Compound  Symmetry  Theory  Result
BaCuNiF₆  C2, monoclinic  hybrid DFT (HSE06)  calculated energy band gap 4.43 eV
CaGeTe2  Imma  hybrid DFT (HSE06)  average volume per atom 29.8 Å^3/atom
VFe5Cu2  I4/mmm  PBEsol+DMFT  largest persistent d-electron local moment in the paramagnet 1.551 Bohr magnetons; maximum short-time (τ = 0) d-shell moment 2.240 Bohr magnetons; quasiparticle mass enhancement 1/Z 3.154
Si₄Se₅S  C2/m, monoclinic  AM05  near-Fermi-level density of states (DOS, window half-width ≈ 0.2 eV) 0.257 states/eV per atom